- Rh₃P₃I₅Cl (P31m): DFT-LDA average volume per atom 23.4 Å³ per atom
- Cd3Zn2SeTe4 (R3m): HSE calculated band gap 1.36 eV
- scheelite-type yttrium vanadate, +2% axial strain in the [001] direction: r²SCAN E_strain 2.380 meV per atom, uniaxial stress σ (positive in tension) 3.179 GPa
- VNi (P21/m), +1.6% uniaxial strain along [010], other dimensions held: HSE lowest Γ-point phonon frequency excluding acoustic modes (imaginary reported as negative) 114.0 1/cm
- ordered Sc₀.₂₅In₀.₃₇₅Ga₀.₃₇₅N (P3m1): DFT-LDA electron band mass 0.17 m_e
- MoCs₂Cl₅ (P4/mmm): r²SCAN (remark: not the ground state; doubtful: two programs disagree under PBEsol) maximum local spin moment 2.255 μB
- Bi₂Sr₂Ba₂O (I4/mmm): vdW-DF3-opt1 K0 39 GPa
- SnBi₂Te (I4̄2d): r²SCAN (remark: without LO-TO splitting) highest Γ-point phonon frequency 120 1/cm
- Y2SiSe (R-3m), on the lattice of Sc2SiSe: r²SCAN in-plane ρ0 × λ (⊥ c) 27.94 10⁻¹⁶ Ω m², c-axis resistivity scaling figure of merit (ρ0λ) 57.23 10⁻¹⁶ Ω m²
- Ti3Mo3Ge2Si (P-62m): r²SCAN average volume per atom 15.4 Å³ per atom
- BiSb3P4Te4 (P1): HSE06+D3(BJ) calculated band gap 0.77 eV
- Cs2YbCl4 (I4/mmm), at 1.5 GPa: GGA-PBEsol lowest Γ-point phonon frequency excluding acoustic modes (imaginary reported as negative) 42.28 1/cm
- LaAs2O4I (P4/mmm): GGA-PBEsol density of states within about 0.2 eV of the Fermi energy 0.054 states/eV per atom
- FeAuF6 (R-3): GGA-PBEsol average volume per atom 14.7 Å³ per atom
- V₃TiCN₃ (Pm3̄m): HSE calculated band gap 0.00 eV
- Zr₃SiSe (Cmcm): GGA-PBEsol (remark: without LO-TO splitting) highest Γ-point phonon frequency 358 1/cm